DFT results

Compound; Case; Functional; Remark; Result
zinc-blende ZnS(110) with a monolayer of H2S (one per top-layer Zn) that is one-third dissociated to SH and H; "surface S atom (bonded to 2 H; donating an H bond to S; 1.6 Å above the adsorbate-free surface's top heavy atom) beside reacted aniline (bonded to the surface, from which H2S came loose), coverage = 0.82/nm2"; r2SCAN ΔSCF on r2SCAN+rVV10 geometries; "its lab check passed, but had no case like this; the surface is metastable, as it has a lower form; other products may be lower"; "BE(S 2p3/2) relative to E_vac of the surface prior to adsorption (single-line experimental calibration) 168.24 eV; XPS chemical shift of S 2p3/2 from the substrate component 1.87 eV; initial-state S 2p3/2 chemical shift referenced to the substrate signal 0.20 eV; final-state relaxation term in BE(S 2p3/2) − BE(substrate S 2p3/2) 1.67 eV"
α-cristobalite SiO2(101) with 2.4 OSiMe3 and 2.4 OH per nm²; S atom (bonded to C and Si of the surface) of reacted atomic S (turned into CH3S (with CH3 from the slab, on Si)), coverage 0.61 per nm²; HSE06 ΔSCF on r2SCAN+rVV10 geometries; "its lab check passed, but had no case like this; one of several forms of this termination; other products may be lower"; BE(S 2p3/2) relative to E_vac of the surface prior to adsorption (single-line experimental calibration) 167.21 eV
bare cubic TaN(100), distorted; S atom (bonded to Ta of the surface) of reacted SF4 (split into S (on Ta) and 4 × F (on Ta)), coverage 0.65 per nm²; PBEsol ΔSCF on r2SCAN+rVV10 geometries; "its lab check passed, but had no case like this; the thin slab distorts; the surface is metastable, as it has a lower form; the slab is probably too thin, so it may be 0.4 eV off; other products may be lower"; EB(S 2p3/2) (EF = 0, calibrated to one experimental line) 160.89 eV
a-Al2O3-coated a-In3GaZn2O8; "added S atom (bonded to 2 O at 1.64 to 1.66 Å with an angle of 98°; 1.3 Å into the amorphous In3GaZn2O8 from the interface) at an O vacancy with added S (charge +4; 1.3 Å into the amorphous In3GaZn2O8 from the interface) in a stack"; PBEsol ΔSCF on HSE06 geometries; "atoms' shifts narrowly missed their lab check; one small model of the interface; includes a wider rearrangement of the stack; atoms move off their sites; the passivant doesn't stay bonded at the defect"; S 2p3/2 core-level binding energy referenced to the a-In3GaZn2O8 VBM (calibrated against one experimental line) 164.16 eV
Rh(111) (clean surface); S atom (bonded to H and C, and to 2 Rh of the surface) of intact adsorbed MeSH, coverage = 1.01/nm2; r2SCAN ΔSCF on r2SCAN+rVV10 geometries; "its lab check passed, but had no case like this; at best metastable, as a reacted form is lower"; EB(S 2p3/2) (EF = 0, calibrated to one experimental line) 164.17 eV
clean NiSi(010) surface (indexed in Pnma with b as the shortest axis); S atom (bonded to 4 F, and to 2 Si of the surface) of intact adsorbed SF4, coverage = 0.89/nm2; PBEsol ΔSCF on r2SCAN+rVV10 geometries; "its lab check passed, but had no case like this; the thin slab distorts; the surface is metastable, as it has a lower form; at best metastable, as a reacted form is lower"; EB(S 2p3/2) (EF = 0, calibrated to one experimental line) 166.74 eV
Mo(110) (clean surface); S atom (bonded to 4 Mo of the surface) of reacted SF4 (split into S (on Mo) and 4 × F (on Mo)), coverage = 0.89/nm2; PBEsol ΔSCF on r2SCAN+rVV10 geometries; "its lab check passed, but had no case like this; other products may be lower"; EB(S 2p3/2) (EF = 0, calibrated to one experimental line) 161.78 eV
bare Ti(0001); "S atom (in C2H5S; bonded to C, and to 4 Ti of the surface) of reacted EtSH (split into C2H5S (on Ti) and H (on Ti)), coverage 0.84 per nm²"; PBEsol ΔSCF on r2SCAN+rVV10 geometries; "its lab check passed, but had no case like this; other products may be lower"; EB(S 2p3/2) (EF = 0, calibrated to one experimental line) 162.80 eV